Simulation summary

Crystal  Space group  Case  Functional  Remark  Result
amorphous In-Zn mixed oxide with a molar In-to-Zn ratio of 5:1  -  In atom (bonded to 5 O at 2.07 to 2.28 Å), quenched, defect-free, sample ID 7  r²SCAN  such values missed their lab check, which had only other elements; a learned potential made the glass  indium-115 quadrupolar coupling C_Q -266 MHz; η$_{Q}$ 0.65
amorphous In-Ga mixed oxide with a molar In-to-Ga ratio of 1:2  -  O atom (bonded to 1 In and 2 Ga; 3.81 Å from the defect) at interstitial H (charge +1; as a hydroxyl; nearest metals Ga at 2.5 Å, In at 2.6 Å, Ga at 2.6 Å, In at 2.7 Å and In at 2.9 Å)  r²SCAN  such values missed their lab check; a learned potential made the glass  C_Q(¹⁷O) 4.89 MHz; η$_{Q}$ 0.15
the reaction Rh(CH2CHCH2)(CO)2* → Rh(CO)2* + CH2CHCH2* on Al/Rh-terminated RhAl(110) precovered with 2.0 CH3CH(CH2)CH3 per nm²  -  1.01 nm² cell  rev-vdW-DF2  this method missed its lab check on clean surfaces' barriers; the layer rearranges into a higher form than its reference, and a lower one may exist  forward activation barrier from the adsorbed reactant 0.61 eV; E$_{TS}$ relative to the gas-phase reactant -2.46 eV; transition-state destabilisation relative to the clean surface, both energies referenced to the gas (positive = less stable) -0.04 eV
amorphous SiO$_{2}$ with 4.1 OH groups/nm²  -  C atom (bonded to 2 H, O and C; one of 4 alike) of intact adsorbed Hf(OEt)4, surface concentration Γ = 0.34 nm⁻²  r²SCAN on r²SCAN+rVV10 geometries  one small patch, and a learned potential made the glass; the surface is metastable, as it has a lower form; at best metastable, as a reacted form is lower  ground-state QTAIM charge of C 0.55 e; Q$_{Bader}$ of C (final state, incl. core-hole charge) -0.50 e; ΔN$_{Bader}$ of the adsorbate (core-hole state minus ground state, overestimates charge transfer) 0.05; max–min spread in initial-state C 1s chemical shifts among like atoms 0.25 eV
Ga$_{2}$O$_{3}$ in the amorphous state  -  O atom (bonded to 3 Ga; 3.26 Å from the defect) at interstitial H (charge +1; as a hydroxyl; nearest metals Ga at 2.4 Å, Ga at 2.5 Å, Ga at 3.0 Å, Ga at 3.1 Å and Ga at 3.2 Å)  r²SCAN  not checked against measurements; a learned potential made the glass; without the cell's charged background, about 0.2 eV higher per unit of positive charge; with the core hole its sign may differ  initial-state O 1s core-level binding energy shift relative to the O average in the defect-free film 0.24 eV; O 1s binding energy shift without final-state effects, relative to the same atom in the absence of the defect 0.06 eV
H-terminated Si(111) with one H per top-layer Si atom  -  etch step Cl2(g) → Cl (on a further Si) + Cl (on a further Si), with the surface's Si-Si and Si-Si parted, and Si-H formed (the first reaction of Cl2 near the Ge-Si back bond of (*Si)GeCl3), surface unit cell of 1.15 nm²  HSE06-D3(BJ)//r²SCAN+rVV10  r2SCAN+rVV10 missed its lab check on barriers; another bond may react more easily; its electronic state is in doubt  E(TS) − E(adsorbed state) 0.95 eV; E$_{TS}$ relative to the separated reactants 0.66 eV; barrier height for the reverse reaction 1.46 eV; overall energy barrier (largest energy rise from any state to any later state) 0.95 eV
Ga3AlP4  P-43m  Au on Ga's site, an ordered alloy  HSE  -  300 K emission peak width (FWHM) for capture of a VBM hole by the -2 charge state 0.25 eV
HfZrO4  Pc  La on Hf's site next to N on O's site, polar orthorhombic phase, Hf and Zr in alternate (001) planes, charge +2, on the O site with 2 Hf at 2.12 to 2.24 Å and 2 Zr at 2.15 to 2.26 Å, atom: N with 2 O at 1.44 to 1.45 Å, 1 Hf at 2.13 Å, 1 Zr at 2.24 Å and 1 La at 2.77 Å, part of the defect  r²SCAN ΔSCF  such values missed their lab check  N 1s XPS chemical shift vs. N on the O site (q = -1) 6.19 eV; initial-state contribution to the N 1s core-level shift relative to substitutional N on the O site in charge state -1 5.53 eV; final-state contribution to the N 1s core-level shift relative to N on the O site in charge state -1 0.66 eV
hydrogen at an interstitial site near the junction of orthorhombic-phase HfO$_{2}$(100) and amorphous SiO$_{2}$  -  depth 3.5 Å in o-HfO$_{2}$ (from interface 1), 1 O neighbours at q = +1, 3 Hf neighbours at q = -1  r²SCAN  one site in one model; the same calculation in HSE06 missed its lab check  position of the +1/-1 level above the valence-band top of orthorhombic HfO$_{2}$ 3.13 eV
hydroxylated α-Al$_{2}$O$_{3}$(0001) surface with 15.3 bridging OH groups per nm²  -  band of the bend of OH bonded to two Al and Ru (mixed with the bend of OH bonded to two Al; the highest in wavenumber of 3 such; one mode per cell) at the reacting site after the step O-H* + RuCp2 → O-Ru(C5H5)* + CpH, 1.4 nm² supercell  GGA-PBEsol  not checked against measurements; the product may have lower forms; rough, from few k-points  I$_{IR}$ per cell (in-plane, x + y) 510 km/mol
silylation channel of the gas-phase RuF5 + Si2Cl6 reaction leading to Ru(SiCl3)F4 + SiCl3F  -  -  ωB97X-D3(BJ)  -  d(Ru-F) for the reacting bond of reactant 1 1.83 Å; Mayer bond order of the first reactant's reacting ruthenium–fluorine bond 0.89; Hirshfeld partial charge on the Ru atom of the first reactant 1.02 e; bond length r(Si–Si) for the reacting bond of reactant 2 2.31 Å; Si-Si Mayer bond order (reacting bond, second reactant) 0.90; q(Si) (Hirshfeld, reacting atom of reactant 2) 0.24 e
product complex of Ti(N(CH$_{3}$)$_{2}$)4 + H$_{2}$O$_{2}$ → Ti(N(CH$_{3}$)$_{2}$)3(OOH) + HN(CH$_{3}$)$_{2}$ (gas-phase protolysis)  -  singlet state  ωB97X-D3(BJ)  -  titanium–nitrogen distance for the bond that the reaction cleaves 3.52 Å; Ti-N Mayer bond order (bond broken by the reaction) 0.04; hydrogen–oxygen distance for the bond that the reaction cleaves 3.03 Å; H-O Mayer bond order (bond broken by the reaction) 0.00; Ti–O distance (bond formed in the reaction) 1.89 Å; Mayer bond order of the Ti–O bond formed in the reaction 1.34